Computed values

crystal	symmetry	case	theory	remark	result	measured
CaSnTeO6	P312	uniaxial [1-100] strain of +1%	RS-DDH	-	calculated Eg^dir 5.888 eV	-
yttrium oxide bromide	R-3m	same cell size and shape as YOCl	LDA	-	calculated Eg^dir 4.094 eV	-
C14N2H6SeS	P1	-	HSE06+D3(BJ)	-	calculated Eg^dir 2.309 eV	-
Pb2YSbO6	Fm-3m	same cell size and shape as Ba2YSbO6	evGW0@r²SCAN	-	calculated Eg^dir 2.683 eV; median optical transition energy 6.090 eV	-
zinc telluride	P63mc	ε_biax = +2% in the (0001) plane	HSE06@PBE	-	calculated Eg^dir 1.888 eV	unstrained ZnTe (F-43m): band gap = 2.26 eV (bulk)
Tl2SeCl4Br2	I4/mmm	-3% biaxial strain in the (001) plane	LDA	-	calculated Eg^dir 2.366 eV	-
BiCuO2	R-3m	-	PBEsol	-	calculated Eg^dir 1.191 eV	-
Ca3HfTiO7	I4mm	-	r²SCAN	-	calculated Eg^dir 2.558 eV	-
KNbO3	P4mm	+5.4% shear strain between [110] and [001]	TPSS	-	calculated Eg^dir 3.177 eV	-
B5N3As2	Cm	ε_biax = +2% in the (001) plane	PBEsol	doubtful: the gap is so narrow that the bands may be crossed or inverted	calculated Eg^dir 0.447 eV	-
sulfurous oxychloride	P21/c	at a pressure of 1 GPa	HSE06+D3(BJ)	-	calculated Eg^dir 4.706 eV	-
Cu2HgSiSeTe3	Cm	-	HSE06	-	calculated Eg^dir 0.780 eV	-